DFT results

| compound | symmetry | system | functional | remark | result |
|---|---|---|---|---|---|
| AbA/BcB/CaC/AbA/BcB/AbA-stacked 6-layer MoS$_2$ | - | site order: bottom to top, uppercase = anion | LDA | not checked against measurements; the LDA lacks long-range dispersion | interlayer binding energy E$_b$ per interface 12.57 meV Å⁻² |
| wurtzite aluminium nitride | - | Be-vacancy pair (Be$_\text{Al}$–V$_\text{N}$), charge -1, spin 1/2, about Cs symmetry, nucleus: N with 4 Al at 1.86 to 1.94 Å, 4.78 Å from the atom with the most spin, mean of 2 alike | DD-PBE0 on HSE06 geometries | the sign means little, as η is near 1 | ¹⁴N quadrupole coupling constant e²qQ/h 0.20 MHz |
| substitutional Sn on the Ti site in amorphous Ti$_{38}$B$_{25}$N$_{37}$ | - | averaged over sites | PBEsol on r2SCAN geometries | not checked against measurements; a learned potential made the glass | substitutional formation energy referenced to bulk Sn and bulk Ti 4.62 eV |
| amorphous ternary oxide containing indium and gallium in a mole ratio of 1 to 5 | - | Ga atom (bonded to 4 O; 3.88 Å from the defect) at interstitial H (charge -1; as H on metal; nearest metals Ga at 1.6 Å, Ga at 2.9 Å, In at 3.4 Å, In at 3.4 Å and Ga at 3.5 Å) | r2SCAN | not checked against measurements; a learned potential made the glass; usually not the lowest form at this charge; without the cell's charged background, about 0.2 eV higher per unit of positive charge; with the core hole its sign may differ | initial-state gallium 1s core-electron binding energy minus its mean value in the film without defects 0.23 eV; initial-state ΔBE(Ga 1s) vs. the same atom without the defect 0.05 eV |
| CoFe (equiatomic cobalt-iron) | Pm$\bar{3}$m, No. 221 | [111] tensile deformation with full transverse and shear relaxation | PBEsol | past the first instability in PBEsol | minimum acoustic wave modulus ρv_min² (20% strain in tension) 10.3 GPa |
| elemental silicon-I | - | S-Zn pair (S$_\text{Si}$–Zn$_\text{Si}$), ground-state configuration in each charge state | r2SCAN | - | relaxation volume in charge state 0 0.2 Å^3; dE_f/dε for biaxial strain in the (001) plane, tension positive, q = 0 -2 meV/%; dE_f/dε (uniaxial stress ∥ [110], tensile ε > 0, q = 0) -1 meV/% |
| WSe2 | - | recoiling Se atom, 2H polytype, bonded to 3 W, 150-atom cell at 0 K, at r2SCAN+rVV10's lattice, kicked about 3° off the line of one of its bonds, away from that neighbour, 98° from pointing at a bonded neighbour, 133° from the c axis, on a line that passes 2.3 Å from the Se atom 3.0 Å ahead, one trajectory after a recoil of 10.9 eV | r2SCAN molecular dynamics | - | kinetic energy of the primary knock-on atom at 61.47 fs 2.79 eV; kinetic energy of the primary knock-on atom at 95.54 fs 0.59 eV; kinetic energy of the primary knock-on atom at 140.54 fs 0.53 eV; kinetic energy of the primary knock-on atom at 208.04 fs 0.64 eV; kinetic energy of the primary knock-on atom at 313.04 fs 0.17 eV; kinetic energy of the primary knock-on atom at 463.04 fs 0.18 eV |
| substitutional tungsten (W_Ga) with additional hydrogen near the a-HfO$_2$/a-InGaZnO$_4$ heterointerface | - | 1.4 angstroms inside the InGaZnO$_4$ (amorphous) from interface 1 | HSE06 | one site in one model | net spin magnetic moment in charge state +4 0.00 μB |